A Cl atom (in ClF, which has no bond to the surface; bonded to F) of reacted ClF3 (split into ClF (with no bond to the surface) and 2 × F (on Ge)) on Ge(100)-(2×1), with one OH and one H on each dimer, and every OH on the same side of the row (coverage 0.78 per nm²) was studied in r2SCAN on r2SCAN+rVV10 geometries (remark: other products may be lower; less sure, as electrons probably drifted into a level that the hole pulls down; a charge-transfer final state, so the main line may lie higher), where its Bader charge of Cl (with the core hole, counting its charge) equals 0.52 e and its adsorbate's gain of Bader electrons with the core hole (which overstates the charge transfer) equals 0.73.
A Cl atom (in AlCl; bonded to Al) of the adsorbed product of the step O-H* + O-AlMeCl* → (O)2AlCl* + CH4 (earlier: AlMe2Cl monomer binds at O-H and loses Me as CH4) on (0001) face of hexagonal-phase La2O3 after hydroxylation, with OH at an areal density of 10.0 nm⁻² (0.83 nm⁻² coverage) was studied in r2SCAN on r2SCAN+rVV10 geometries (remark: one of several forms of this termination; the surface is metastable, as it has a lower form; the product may have lower forms; a little less sure, as it converged slowly), where its Bader charge of Cl (with the core hole, counting its charge) equals 0.01 e and its adsorbate's gain of Bader electrons with the core hole (which overstates the charge transfer) equals 0.15.
A Cl atom (in a molecule with no bond to the surface; bonded to 3 F) of intact adsorbed ClF3 on Si(100)-(2×1), with one OH and one H on each dimer, and every OH on the same side of the row (coverage 0.85 per nm²) was studied in r2SCAN on r2SCAN+rVV10 geometries (remark: the surface is metastable, as it has a lower form; at best metastable, as a reacted form is lower; less sure, as electrons probably drifted into a level that the hole pulls down; a charge-transfer final state, so the main line may lie higher), where its Bader charge of Cl (with the core hole, counting its charge) equals 1.09 e and its adsorbate's gain of Bader electrons with the core hole (which overstates the charge transfer) equals 0.76.